Q: What does LDA give for Sn2GeSi9 in P3m1?
A: The volume per atom is 21.6 Å³/atom.

Task: estimate the HISS result for MgCaZn3O5 in Imm2.
Answer: calculated energy band gap 3.98 eV

Task: estimate the MACE-MPA-0 (machine-learned potential) result for BaPtBiO6 in P312 (uniaxial strain ∥ [11-20]: -1%).
Answer: min. optical phonon freq. at Γ (imag. as negative) 73.70 cm-1

Task: estimate the LDA result for Al2CS in P-4m2.
Answer: directional harmonic mean hole mass ⟨1/mh*⟩⁻¹ 0.457 m₀, G_VRH 69.32 GPa, polycrystalline Young's modulus (Hill) 174.6 GPa, C11 256.3 GPa and C12 25.94 GPa